Formula  Symmetry  Case  Method  Remark  Result  measured
LN-type ZnSnO₃  -  -  hybrid DFT (HSE06)  -  computed widest gap near the Fermi level 3.146 eV; computed gap between filled and empty levels 3.146 eV  band gap 3.4 eV
WMo3Se8  Pmm2  neutral Se-on-Mo antisite (site 2 of 3), 24-atom cell  PBE+D3(BJ)  doubtful: the moment doesn't fit the electron count, so bands are partly filled on this k-mesh  computed widest gap near the Fermi level 0.334 eV; computed gap between filled and empty levels 0.000 eV  -
Al5BP6  Cm  neutral Al interstitial, 36-atom cell, from the pure elements  DFT (LDA)  doubtful: it includes the strain energy of another functional's geometry  defect formation energy 1.20 eV  -
Ca₂NBr(112̄0)  R3̄m, #166  7.3 Å film  HSE06@PBE  -  ionization energy 3.74 eV  -